Computed values

According to DD-PBE0 on HSE06 geometries, manganese incorporated on the zirconium sublattice (MnZr) in monoclinic ZrO2 (space group P21/c) (charge +2, spin 1/2, about C1 symmetry, nucleus: Zr with 7 O at 2.03 to 2.33 Å, 3.94 Å from the atom with the most spin) (remark: hardly checked against measurements for such a metal; the ground state is unsure; may be spin-contaminated; the isotropic part is numerically unsure by about 3 MHz; the isotropic part lacks core polarization) has an a_iso(⁹¹Zr) of -16.9 MHz.